Simulation summary

We ran transition-state theory on HSE06-D3(BJ)//r2SCAN+rVV10 on the reaction O-W(NtBu)2(NMe2)* + H → O-W(NtBu)2(NMeCH2)* + H2 (hydrogen abstraction by a radical; following O-H* + W(NtBu)2(NMe2)2 → O-W(NtBu)2(NMe2)* + HNMe2; the grafted W is bonded to one O of the surface) on hydroxylated α-cristobalite SiO2(101) (single silanols, 4.9 OH/nm²) (computational cell spanning 1.63 nm^2) (remark: not checked against measurements) and found that its log10(r/s⁻¹) per free site from the gas at 1 Torr and 100 °C is 5.0, its log10(r/s⁻¹) per free site from the gas at 1 Torr and 200 °C is 5.1, its log10(r/s⁻¹) per free site from the gas at 1 Torr and 300 °C is 5.2 and its log10(r/s⁻¹) per free site from the gas at 1 Torr and 400 °C is 5.3.
When the reaction GeH3SiH3(g) → GeH3* + SiH3* (dissociative adsorption) at the two atoms of one dimer (bare Ge and bare Ge) on Ge(001)-(2×1) with all other surface sites capped by H (2.56 nm² simulation cell) is calculated with transition-state theory on r2SCAN+rVV10 (remark: this method missed its lab check on barriers), the log10(rate/s⁻¹) per free site from the gas at 1 Torr, 300 °C is 0.7, the log10(rate/s⁻¹) per free site from the gas at 1 Torr, 400 °C is 0.8, the log10(rate/s⁻¹) per free site from the gas at 1 Torr, 500 °C is 0.9, the log10 of the rate constant in s⁻¹ from the adsorbed state at 300 °C is 7.6, the log10 of the rate constant in s⁻¹ from the adsorbed state at 400 °C is 8.3 and the log10 of the rate constant in s⁻¹ from the adsorbed state at 500 °C is 8.8.